Computed values

MgO in Fm-3m, no. 225, F incorporated on the O sublattice neighboring N incorporated on the O sublattice, most stable geometry for each charge state; HSE06 hybrid DFT (remark: the supercell may bias an open shell's anisotropy; not checked against measurements); (dE_f/dε_∥)_min over orientations, (001) biaxial strain, tension positive, q = +1, E_F = E_VBM: -78 meV/%; upper bound over defect orientations of the formation energy change per unit tensile biaxial strain in the (001) plane, charge +1, Fermi level at VBM: -60 meV/%; minimum ∂E_form/∂ε over orientations, uniaxial tension along [110] with lateral relaxation, charge state +1, Fermi level at E_v: -53 meV/%; max ∂E_form/∂ε for [110] uniaxial stress, tension positive, maximum taken over orientations, charge state q = +1, ε_F = VBM: -22 meV/%
cubic GaAs, P incorporated on the Ga sublattice, charge 0, atom: As with 1 P at 2.35 Å and 3 Ga at 2.48 to 2.50 Å, 2.4 Å from the defect; PBEsol ΔSCF on r²SCAN geometries (remark: such values missed their lab check; metastable, as the same atoms form a lower defect; one k-point can split like atoms by about 0.3 eV); ΔE_B(As 3d) relative to the perfect crystal: 0.31 eV
hcp Ru(0001) with 7.9 N atoms per nm², deposited at random and annealed, mean of 2 samples, 101 Å² surface cell; r²SCAN + Boltzmann transport (remark: this method missed its lab check); diffusivity of surface scattering, 1 - p (0 if perfectly specular): 0.794; dρ/d(1/t) per surface in the thick-film limit: 5.68 μΩ cm nm
HN(CH3)2* -> N(CH3)2* + H* on γ-TiAl(110) with Al termination; rev-vdW-DF2 (remark: this method missed its lab check); activation energy from the adsorbed reactant: 1.06 eV; E_a,app (from the gas-phase reactant): -0.09 eV
TiTaN2 in I41/amd, no. 141, Cu interstitial, alloy with ordered site occupancies; PBEsol on r²SCAN geometries (remark: not checked against measurements); heat of solution of Cu from bulk copper: 7.65 eV
the gas-phase dissociative electron attachment e⁻ + AcOnBu → CH3CH2CH2CH2O + CH3CO⁻, parent molecule: butyl acetate; B2GP-PLYP-D3(BJ)//ωB97X-D3(BJ) (remark: not checked against measurements); thermodynamic energy threshold E_thr at 0 K: 3.88 eV
a Ge dangling bond (backed by three Ge) with N in place of the Ge near the interface of Al2O3 on Ge(001), 0.5 Å into the Ge from interface 2, the lower (001) face of Ge against Al2O3; HSE06 hybrid DFT (remark: one site in one model; this method missed its lab check); isotropic Ge-73 hyperfine coupling constant of the atom with the largest spin density, charge state -1: -147.2 MHz
F occupying the oxygen site in a-InGaZnO4, at an O site originally bonded to Ga at 1.93 Å, Zn at 1.95 Å, Ga at 1.97 Å; HISS (remark: a learned potential made the glass; not checked against measurements; one site in one model); energy change on filling the oxygen vacancy from ½F2 (charge 0 before and +1 after, Fermi level at the conduction band edge, negative if favourable): -5.21 eV; energy change on filling the oxygen vacancy from ½F2 (charge +2 before and +1 after, Fermi level at the conduction band edge, negative if favourable): -4.58 eV